Calculated properties

crystal; case; functional; remark; transition level below conduction band (+1/-1) [eV]
F on O's site in amorphous InGaZnO4 (cooled at 3 K/ps); at an O site originally bonded to In at 2.06 Å, In at 2.09 Å, In at 2.10 Å; HSE06 (relaxed in HSE06); "a learned potential made the glass; not checked against measurements; one site in one model"; -0.27